We ran transition-state theory on optB88-vdW//r²SCAN+rVV10 on the reaction O-H* + MoO2Cl2 → O-MoO2Cl* + HCl at a full inhibitor layer of 3-hexyne (bound by hexyne + H* → C6H11*; 2.7 per nm²) on native oxide of molybdenum, modeled as amorphous MoO₃ with 4.1 OH per nm² (lateral cell area 1.46 nm², under 10 Pa of gas) (remark: not checked against measurements; from a constrained structure, not a true saddle; one patch of a glass that a learned potential made; the products lie above the transition state; the separated products may be too high; with estimated vibrations) and found that its log10(net TOF / s⁻¹) at 250 °C, without competing reactions is -1.7, its log10(net TOF / s⁻¹) at 400 °C, without competing reactions is -1.4 and its log10(net TOF / s⁻¹) at 550 °C, without competing reactions is -1.3.
When an inhibitor layer of p-toluidine (bound by toluidine → C7H8N* + ½ H2) on bare (111) face of copper (1.48 nm² periodic slab model) is calculated with optB88-vdW//r²SCAN+rVV10 (remark: r2SCAN+rVV10 missed its lab check on layers' densities and losses), the saturation density of molecules, until sites are exhausted or further molecules bind over 0.5 eV more weakly than the first is 4.7 molecules per nm².
We ran r²SCAN+rVV10//rev-vdW-DF2 on the reaction Co(CH2CHCH2)(CO)3* → Co(CH2CHCH2)(CO)2* + CO* on Co/Si-terminated CoSi(100) precovered with 3.8 CO per nm² (periodic surface cell of 1.56 square nanometres) (remark: this method puts whole depositions too far uphill; the energy of spin polarization is rev-vdW-DF2's; an adsorbed state may be short-lived; the slab's lower magnetic state isn't used) and found that its reaction energy E_rxn, non-interacting separate adsorbates is -1.89 eV.
We ran r²SCAN ΔSCF on HSE06 geometries on a Ga atom (bonded to 3 As at 2.38 to 2.44 Å; 3.2 Å from the defect's centre; 3.9 Å into the In0.5Ga0.5As from the interface) at an As vacancy (charge +1; 1.9 Å into the In0.5Ga0.5As from the interface) in a stack of Al₂O₃ on the cation-terminated (001) face of In₀.₅Ga₀.₅As (remark: atoms' shifts narrowly missed their lab check; one small model of the interface; the alloy is an ordered stand-in) and found that its Ga 2p core-level shift relative to the mean binding energy inside defect-free In₀.₅Ga₀.₅As is 0.41 eV.